Computed values

tetragonal YB4 (yttrium tetraboride) (P4/mbm), gallium substitutional on boron (site 1 of 3), on 1 of 32 sublattice sites
functional: r²SCAN+SOC
substitution energy: 4.80 eV